Calculated properties

Q: What does HSE06 give for B3 MgO?
A: The calculated band gap is 5.30 eV.
Experimentally, MgO (rock salt, Fm-3m) has a band gap of 7.7 eV.

Task: estimate the r2SCAN+rVV10 result for CuSi₂P₃ [No. 9].
Answer: formation energy -0.27 eV per atom

Q: What does r2SCAN+rVV10 give for LiRh₂Zn₃ intermetallic [No. 65]?
A: The shear modulus is 59 GPa and the Young's modulus is 154 GPa.

Task: estimate the r2SCAN result for MgGaAl intermetallic [No. 141].
Answer: formation energy -0.04 eV per atom

Task: estimate the r2SCAN+U result for GaCrSbO₆ [No. 102].
Answer: bulk modulus 230 GPa

Task: estimate the r2SCAN+rVV10 result for La₃Ni₂Cu₃ intermetallic [No. 63].
Answer: shear modulus 17 GPa and Young's modulus 46 GPa

Task: estimate the r2SCAN+rVV10 result for brucite (Mg(OH)₂).
Answer: formation energy -1.91 eV per atom
Measurements on it find a formation enthalpy of -924.7 kJ/mol (trigonal, 298 K).

Q: What does r2SCAN give for the (0001) surface of RbP3O8 [P-3]?
A: The ionization energy is 5.53 eV.